Calculations on MgV2Ir3(101) (P4/mmm) (8.2 Å slab) with r2SCAN yield a work function of 4.30 eV.
Calculations on the (0001) surface of Ta3W4Mo2 (P-3m1) (16.5 Å film) with vdW-DF-C09 yield a work function of 3.30 eV.
Calculations on W8Mo(110) (I4/mmm) (13.4 Å slab) with HSE06 yield a work function of 4.95 eV.
With HISS, we obtain for a (0001) thin film of MgAg3 (approx. thickness 7 Å, Cu instead of the outermost Ag) a work function of 3.91 eV.